Calculated properties

* ZnGa4Bi in C2/m: r²SCAN R at λ = 450 nm 72 %, R at λ = 550 nm 70 %, R at λ = 633 nm 69 %, R at λ = 650 nm 68 %